Computed values

Within RPBE//r2SCAN+rVV10, the reaction O-Sb(OEt)2* + Te(SiMe3)2 → O-Sb(OEt)(Te(SiMe3))* + SiMe3(OEt) (ligand swap with a co-reactant; following O-H* + Sb(OEt)3 → O-Sb(OEt)2* + EtOH; the grafted Sb is bonded to one O of the surface) on low-cristobalite SiO₂(101) with 4.9 single silanol groups per square nanometre (1.63 nm² surface cell) (remark: not checked against measurements) is found to have a ΔE_ads before reaction (negative if bound) of 0.40 eV, a reaction energy ΔE, separated reactants → separated products of -0.65 eV and an energy of the adsorbed products relative to the separated reactants, before desorption of 0.81 eV. The etch step Br2(g) → Br (on a further Ge) + Br (on a further Ge), with the surface's Ge-Ge and Ge-Ge parted, and Ge-H formed (the first reaction of Br2 near the Ge-Ge back bond of (*Ge)GeBr3) on (111)-oriented germanium in which every top surface atom carries one H atom (1.25 nm² surface cell) was studied in HSE06-D3(BJ)//r2SCAN+rVV10 (remark: not checked against measurements), where its energy of adsorption before reaction (negative = favourable) equals -0.48 eV and its reaction energy from separated reactants to product equals -0.28 eV. The etch step (*Si)2(*SiH)SiH + HCl(g) → (*Si)2SiHCl + *SiH2 (HCl breaking the Si-Si dimer bond; biaxially strained by +2%) on H/Si(100)-(2×1) with H-Si-Si-H dimers (1.23 nm² surface cell) was studied in rev-vdW-DF2//r2SCAN+rVV10 (remark: not checked against measurements), where its energy of adsorption before reaction (negative = favourable) equals -0.21 eV. The ligand transfer F* + In(CH3)3 → CH3* + InF(CH3)2, which hands CH3 to a top Al atom (originally bonded to 3 O and 3 F) on fluorinated α-Al₂O₃(0001) with 15.3×10¹⁴ F/cm² (1.37 nm² surface cell) was studied in rev-vdW-DF2//r2SCAN+rVV10 (remark: not checked against measurements), where its adsorption energy of the reactant in the initial state, negative when bound equals -0.36 eV, its overall reaction energy, separated reactants to separated products equals 1.53 eV, its ΔE from separated reactants to adsorbed products, prior to desorption equals 0.25 eV and its desorption energy (E_des) of the gas-phase product equals 1.28 eV. Within RPBE//r2SCAN+rVV10, the etch step *GaCl + HCl(g) → *GaCl-Cl + H (on 1 P), where Cl is shared with Ga (HCl splitting its H-Cl bond; once the site has reacted with 1 HCl) on clean GaP(110) (1.25 nm² surface cell) (remark: not checked against measurements) is found to have an adsorption energy of the reactant in the initial state, negative when bound of -0.17 eV and a reaction energy from the separated reactants to the product of -0.20 eV. Within HSE06-D3(BJ)//r2SCAN+rVV10 with a ωB97M-V cluster correction, the etch step (*C)3CH + HF(g) → (*C)3CF + H2(g) (HF replacing H) on 1 ML H on diamond(111), i.e. one H atom per top-layer C atom (0.88 nm² surface cell) (remark: not checked against measurements) is found to have an energy of adsorption before reaction (negative = favourable) of -0.09 eV, an overall reaction energy (isolated reactants to isolated products) of 0.74 eV, a reaction energy before product desorption (relative to isolated reactants) of 0.68 eV and a desorption energy of the gas-phase product of 0.05 eV. Within RPBE//r2SCAN+rVV10, the reaction O-H* + GeBr4 → O-GeBr3* + HBr (first ligand exchange) on hydroxylated m-HfO₂(1̄11) surface with 2.3 nm⁻² terminal and 2.3 nm⁻² bridging OH (1.31 nm² supercell) (remark: not checked against measurements; other bonds change too) is found to have a pre-reaction adsorption energy (negative = energetically favorable) of 0.48 eV, an overall reaction energy ΔE (isolated reactants → isolated products) of 0.60 eV, a reaction energy ΔEr before product desorption, referenced to the separated reactants of 0.75 eV and a desorption energy E_des of the gaseous product of -0.15 eV. Within HSE06-D3(BJ)//r2SCAN+rVV10, the etch step (*N)2ZrF2 + HF(g) → (*N)ZrF3 + *NH (HF breaking the Zr-N back bond; once the site has reacted with 1 HF; Zr in place of the reacting Si atom; the site also has a dative bond to *NH; the site also has a dative bond to *NH2) on β-Si3N4(0001) with 6.0 NH2 and 6.0 NH per nm² (1.50 nm² cell) (remark: not checked against measurements) is found to have an energy of adsorption before reaction (negative = favourable) of -0.76 eV and a reaction energy from separated reactants to product of -1.25 eV.